Computed values

## ZnInGaO$_{4}$ in R3m, $\mathrm{Pt_{In}}$, ordered model, q = +1, n$_{def}$ = 1×10²⁰ cm⁻³, T = 300 K, BTE-RTA without phonon-carrier scattering
r2SCAN + T-matrix and Boltzmann transport results
remark: this method missed its lab check on dopants that give free carriers; the defect's scattering is probably a little low; the real, disordered material conducts heat much less well
phonon mean free path (MFP) at which cumulative κ reaches 50% of the total: 180 nm